crystal	functional	median optical transition energy [eV]
downeyite (SeO<sub>2</sub>)	r2SCAN+rVV10	7.209